| Crystal | Space group | Functional | Result |
|---|---|---|---|
| GaCuScY | #216 | r2SCAN meta-GGA | Bader volume averaged over Y sites 16.0 Å3; Bader volume averaged over Sc sites 12.7 Å3; Bader volume averaged over Cu sites 23.1 Å3; Bader volume averaged over Ga sites 28.0 Å3 |
| YSrLiSe3 | #12 | r²SCAN+rVV10 | Bader volume averaged over Li sites 4.0 Å3; Bader volume averaged over Sr sites 19.4 Å3; Bader volume averaged over Y sites 15.0 Å3; Bader volume averaged over Se sites 37.7 Å3 |
| Zn4Au3Ag4 | #44 | r2SCAN meta-GGA | Bader volume averaged over Ag sites 16.9 Å3; Bader volume averaged over Au sites 19.8 Å3; Bader volume averaged over Zn sites 13.1 Å3 |
| Mg3Sr4 | #139 | r2SCAN meta-GGA | Bader volume averaged over Sr sites 32.6 Å3; Bader volume averaged over Mg sites 50.4 Å3 |
| Sn2RbCs2I7 | #139 | r²SCAN+rVV10 | Bader volume averaged over Cs sites 43.4 Å3; Bader volume averaged over Rb sites 36.0 Å3; Bader volume averaged over Sn sites 23.5 Å3; Bader volume averaged over I sites 55.4 Å3 |
| RhNiZrMg | #216 | r2SCAN meta-GGA | Bader volume averaged over Mg sites 5.3 Å3; Bader volume averaged over Zr sites 13.6 Å3; Bader volume averaged over Ni sites 18.7 Å3; Bader volume averaged over Rh sites 25.0 Å3 |
| InSrRbTe3 | #63 | r²SCAN+rVV10 | Bader volume averaged over Rb sites 30.4 Å3; Bader volume averaged over Sr sites 20.3 Å3; Bader volume averaged over In sites 23.9 Å3; Bader volume averaged over Te sites 53.2 Å3 |
| Mo2VTaB4 | #38 | r2SCAN meta-GGA | Bader volume averaged over Ta sites 11.8 Å3; Bader volume averaged over V sites 9.0 Å3; Bader volume averaged over Mo sites 13.2 Å3; Bader volume averaged over B sites 8.7 Å3 |
| SrGeTeO6 | #163 | r2SCAN meta-GGA | Bader volume averaged over Sr sites 17.6 Å3; Bader volume averaged over Ge sites 6.1 Å3; Bader volume averaged over Te sites 8.6 Å3; Bader volume averaged over O sites 14.9 Å3 |
| CrMgF6 | #148 | r²SCAN+U | Bader volume averaged over Mg sites 4.5 Å3; Bader volume averaged over Cr sites 6.3 Å3; Bader volume averaged over F sites 14.2 Å3 |
| Hf3GeO8 | #121 | r2SCAN meta-GGA | Bader volume averaged over Hf sites 9.8 Å3; Bader volume averaged over Ge sites 6.8 Å3; Bader volume averaged over O sites 11.7 Å3 |
| AuIrRu2La6 | #146 | r2SCAN meta-GGA | Bader volume averaged over La sites 28.0 Å3; Bader volume averaged over Ru sites 33.0 Å3; Bader volume averaged over Ir sites 34.5 Å3; Bader volume averaged over Au sites 36.6 Å3 |